Computed values

Task: estimate the HSE06 hybrid DFT result for Bi₃O₄I (P4/mmm).
Answer: theoretical energy gap 2.2 eV

Q: What does r2SCANh give for Cu16ZnGa15Se16S15At (P1)?
A: The theoretical energy gap is 1.6 eV.

Task: estimate the r2SCAN meta-GGA result for Ni₄MgP₂ (P4₂/mnm).
Answer: G 64 GPa and Young's modulus E 171 GPa

Task: estimate the r2SCAN+rVV10 result for an In₃CsBr₆(112) slab (Pnnm).
Answer: surface energy per unit area 0.2 J/m^2

Q: What does r2SCAN meta-GGA give for an Au₂MoB₄(0001) slab (P3̄m1)?
A: The work function φ is 5.6 eV.

Task: estimate the r2SCAN meta-GGA result for Sr2LaAlO5 (Ima2).
Answer: magnetization M 0.0 Bohr magnetons per atom

Q: What does r2SCAN+rVV10 give for Al₂Te₂S (C222₁)?
A: The magnetization M is 0.0 Bohr magnetons per atom.

Task: estimate the band alignment in G0W0 (on r2SCAN's bands) result for a Ba₂Sr₂O₇(110) slab (P4/mmm) (remark: the crystal distorts in a learned potential).
Answer: G0W0 ionization potential 4.61 eV and G0W0 electron affinity 0.38 eV

Task: estimate the r2SCAN meta-GGA result for a ReTi₃O(001) slab (Cmcm).
Answer: surface energy per unit area 2.1 J/m^2

Task: estimate the r2SCAN meta-GGA result for Pt₂NiSc (P4/mmm).
Answer: G 98 GPa and Young's modulus E 251 GPa

Task: estimate the r2SCAN meta-GGA result for HgSr₂₃Si₈O₄₀ (P2).
Answer: mean atomic volume 14 A^3/atom

Task: estimate the r2SCAN meta-GGA result for SnCo (Pnma).
Answer: formation energy 0.1 eV/atom
When SnCo (P6/mmm) is measured, the formation enthalpy is -7 kcal/mol (298 K).

Task: estimate the r2SCAN+rVV10 result for AlGaSi₂Se₂ (R3̄m).
Answer: mean atomic volume 23 A^3/atom

Task: estimate the r2SCAN meta-GGA result for Mo2C (Pnnm).
Answer: theoretical energy gap 0.0 eV
When MoC0.5 (alloy, β, hexagonal, P63/mmc) is measured, the band gap is 0 eV (a metal, no gap).

Task: estimate the r2SCAN meta-GGA result for the (001) surface of Ca2LaYGa2O8 (Pmc21).
Answer: surface energy per unit area 1.1 J/m^2

Task: estimate the r2SCAN meta-GGA result for Sc2Ti5O13 (Cmcm).
Answer: formation energy -3.4 eV/atom